* SrMgF4 (space group Cmc21): DD-r2SCANH with spin-orbit coupling theoretical energy band gap 12.77 eV
* CeZnAsN (space group P4/nmm): DFT-HSE06 theoretical energy band gap 0.78 eV